Computed values

BEEF-vdW gives a S(B) center in hexagonal magnesium diboride (1-in-48 replacement) a D(E) averaged from about 0.4 eV below to about 0.4 eV above EF of 0.208 states/eV per atom.

r2SCAN+SOC gives As substituting for S (site 4 of 4) in TaWS4 (space group R3m) (1 in 16) a D(E) averaged from about 0.4 eV below to about 0.4 eV above EF of 0.323 states/eV per atom.

hybrid DFT (HSE06) predicts that a neutral Vac(Hf) center in orthorhombic Zr₂HfO (space group Pnna) (32-atom host supercell) has a D(E) averaged from about 0.4 eV below to about 0.4 eV above EF of 0.413 states/eV per atom.

HISS predicts that orthorhombic ZnAl₁₄Ga₉Sr₆ (space group C222) has a D(E) averaged from about 0.4 eV below to about 0.4 eV above EF of 0.189 states/eV per atom.

HISS gives Zr substituting for Hf in Hf4Ir3Cu (space group I4/mmm) (12.5% Zr) a D(E) averaged from about 0.4 eV below to about 0.4 eV above EF of 0.373 states/eV per atom.

DFT (r2SCAN) gives N substituting for C (site 1 of 2) in Hf4C3O (space group Cmmm) (1 in 12) a D(E) averaged from about 0.4 eV below to about 0.4 eV above EF of 0.218 states/eV per atom.

hybrid DFT (HSE06) gives a Pt(Ag) center (next to 8 Ca) in monoclinic Ag₅IrCa₆ (space group C2/m) (1-in-15 replacement) a D(E) averaged from about 0.4 eV below to about 0.4 eV above EF of 0.421 states/eV per atom.

optB88-vdW predicts that monoclinic yttrium monocarbide (space group C2/m) has a D(E) averaged from about 0.4 eV below to about 0.4 eV above EF of 0.548 states/eV per atom.